| Formula | Symmetry | System | Method | Result |
|---|---|---|---|---|
| Mo3WS8 | Pmm2, No. 25 | +3% biaxial strain in the (010) plane | optB86b-vdW | hole effective mass (harmonic mean over directions) 0.653 m₀ |
| InBP2 | P-4m2, No. 115 | - | r²SCAN | average volume per atom 17.8 Å^3/atom |